| formula | symmetry | case | functional | remark | result |
|---|---|---|---|---|---|
| LaSc18Hf5N24 | P-3m1 | - | DFT (r2SCAN) | - | formation energy per atom -2.12 eV atom⁻¹ |
| Fe3PdN | Pm-3m | - | DFT (r2SCAN) | - | modulus of rigidity 51 GPa; Young's modulus of elasticity 141 GPa |
| KWO3 | Pm-3m | - | r²SCAN+rVV10 | - | modulus of rigidity 140 GPa; Young's modulus of elasticity 348 GPa |
| Ni3GeBi | P-6m2 | - | r²SCAN+rVV10 | - | bulk modulus B 144 GPa |
| YNb2C3 | C2/m | - | DFT (r2SCAN) | - | calculated band-gap energy 0.00 eV |
| MoGa6Al7Sb6As7Se | P1 | - | r²SCAN+rVV10 | - | volume per atom 25.6 Å3/atom |
| La6Mg23 | Fm-3m | - | DFT (r2SCAN) | - | net magnetic moment μ 0.00 μ_B/atom |
| Sr2LaW2N6 | I4/mmm | temperature: 300 | Boltzmann equation in r²SCAN | without scattering by electrons; metallic, and in good metals electrons carry most of the heat; the lattice part leaves out scattering by electrons, so may be too high | orientation-averaged phonon thermal conductivity at room temperature from r²SCAN Boltzmann transport calculations 11.21 W m⁻¹ K⁻¹; smallest principal value of the lattice thermal conductivity tensor at room temperature from the Boltzmann transport equation with r²SCAN 5.96 W m⁻¹ K⁻¹; κL anisotropy (max/min) at room temperature from the r²SCAN phonon BTE 2.32 |
| Cs2Rb11Ag2P5 | P63/mmc | - | r²SCAN+rVV10 | - | modulus of rigidity 5 GPa; Young's modulus of elasticity 15 GPa |
| LiRa2BiSe | P63/mmc | - | r²SCAN+rVV10 | - | formation energy per atom -1.46 eV atom⁻¹ |
| BaSc2TeSe3 | Cmcm | - | DFT (r2SCAN) | - | net magnetic moment μ 0.00 μ_B/atom |
| PbSn3O8 | Cmmm | - | DFT (r2SCAN) | - | formation energy per atom -1.63 eV atom⁻¹ |
| rhodonite (manganese metasilicate) | P-1 | neutral V_O defect, O-rich regime | r²SCAN+U | - | E_f 5.46 eV |
| BiHgO2Cl | P21/m | - | r²SCAN+D4 | - | decomposition energy (negative if stable) 26 meV/atom |
| ThNi2Si2C | I4/mmm | - | DFT (r2SCAN) | - | formation energy per atom -0.64 eV atom⁻¹ |
| Cs2(SH)(SeH) | P42/m | (121) surface | r²SCAN+rVV10 | - | E_surf 0.25 J/m^2 |